[r2SCAN+rVV10] single F atom on a pristine freestanding 1H-WS₂ monolayer, at its landing site: distance from the sheet's mid-plane = 3.28 Å, Bader charge of F = -0.53 e, magnetic moment in the PAW sphere of F = 0.29 μB, shortest distance from the guest F to the sheet's S = 1.88 Å, largest displacement of an atom of the sheet = 0.04 Å, net spin moment = 1 μB